DFT results

## Cu4SnP10 in R3m
the study of doping limits (r2SCAN, against HSE06's band edges) results
n-type Fermi-level pinning position below the conduction band edge: -0.686 eV
p-type pinning energy relative to the VBM: 0.10 eV

## SrSi7P10 in P1
r2SCAN results
electronic contribution to the dielectric constant from r2SCAN: 10.16

## Hg3In2Se6 in C2
HSE06 results
theoretical Eg: 1.01 eV

## C15 HfFe2
r2SCAN results
average volume per atom: 14.4 Å3/atom